Computed values

Within r²SCAN, the (101) surface plane of BiInO3 in Pnma is found to have a surface energy γ of 0.8 J m⁻².
The (001) surface plane of Ba3As in C2/m was studied in r2SCAN+rVV10, where its surface energy γ equals 0.3 J m⁻².
Na2MgNb4O8 in P2/m was studied in the Bethe-Salpeter equation (on r2SCAN's bands, from G0W0's gap), where its computed optical gap (first bright exciton, based on the G₀W₀ band gap) equals 2.24 eV.
NiP3 in Im-3 was studied in linear response in r2SCAN, where its electron-phonon coupling constant λ equals 0.57.
SrY2B15H2 in I4/mmm was studied in r²SCAN, where its difference in reflectivity between polarization directions at a wavelength of 633 nm equals 2 points, its average interband ε2 from 800 to 2500 nm equals 14.9, its mean absorption cross section per unit volume of a small sphere in water at wavelengths from 700 to 1350 nm equals 27.7 μm² per μm³ and its mean absorption cross section per unit volume of a small sphere in water at wavelengths from 400 to 700 nm equals 6.5 μm² per μm³.
Within r²SCAN, the (001) surface plane of MgBeSiO4 in Pnma is found to have an ionization potential (IP) of 7.0 eV.
Within HSE, BiCd(OH)Te2·5H2O in Cm is found to have a computed minimum vertical gap between the valence and conduction bands of 1.78 eV.
Within r²SCAN, AlSi4C4N in P3m1 is found to have a magnetization M of 0.0 Bohr magnetons per atom.
Within r2SCAN, with independent particles, Co2PtAl3 in P-3m1 is found to have a 193 nm k value of the film of 1.90, a film refractive index at 193 nm of 2.16 and a thickness giving an optical density (OD) of 3 at a wavelength of 193 nm of 55 nm.
Within phonons at Γ and the response to a field (r2SCAN+rVV10), Sn3As3P in I213 (temperature: 900, bands: hse06, carriers: holes, doping: 19) is found to have a zero-frequency dielectric constant ε(0) given to AMSET of 16.8 and an effective polar phonon frequency in energy units of 27 meV.
Within r²SCAN, half-Heusler YPdBi is found to have a lattice thermal conductivity κa at 300 K from r2SCAN BTE calculations of 6.05 W/mK, a r2SCAN lattice thermal conductivity κL in the b direction at 300 K from the phonon Boltzmann equation of 6.05 W/mK, a c-axis κ_lat at 300 K from first-principles Boltzmann transport (r²SCAN) of 6.05 W/mK, a r2SCAN BTE mean free path Λ50 at 50% thermal conductivity accumulation at 300 K of 47.6 nm, an average lattice thermal conductivity κL at 300 K without isotope scattering (Boltzmann transport equation, r2SCAN) of 6.12 W/mK and a τ_4ph⁻¹/τ_tot⁻¹ for heat-carrying modes (r2SCAN-BTE, T = 300 K) of 5.8 %.
Al5Nb3O12 in P63/m was studied in r²SCAN, where its volumetric mass density equals 5.07 g/cc, its decomposition energy ΔEd (compound minus competing phases) equals 81 meV per atom and its crystal binding energy relative to isolated atoms equals 6.52 eV atom⁻¹.
LuBiGa2Mo2O12 in Pc was studied in r2SCAN+U, where its shear modulus μ equals 84 GPa and its Young's modulus of elasticity equals 212 GPa.
Within r²SCAN, LiTiO2 in I41/amd is found to have a mean absorption cross section per unit volume of a small sphere in water at wavelengths from 700 to 1350 nm of 10.3 μm² per μm³ and a mean absorption cross section per unit volume of a small sphere in water at wavelengths from 400 to 700 nm of 38.3 μm² per μm³.
CuIrO2 in R-3m (temperature: 300) was studied in HSE, where its κL along the highest-κL direction (BTE, HSE06, 300 K) equals 118.50 W/mK, its directionally averaged lattice thermal conductivity κL of the isotopically pure crystal at 300 K from the HSE06 phonon BTE equals 109.80 W/mK, its proportion of heat-carrying phonon scattering due to 4-phonon interactions at 300 K (Peierls-Boltzmann equation, HSE06 hybrid functional) equals 11.8 %, its κ-weighted median phonon MFP (HSE06, BTE, 300 K) equals 193.4 nm, its BTE-calculated a-axis lattice thermal conductivity κL at T = 300 K at the HSE06 level equals 118.50 W/mK and its b-axis lattice thermal conductivity at 300 K (HSE06, phonon BTE) equals 118.50 W/mK.
The (221) surface plane of NiHg in Pm-3m (spin-restricted) was studied in r²SCAN, where its surface energy γ equals 1.1 J m⁻².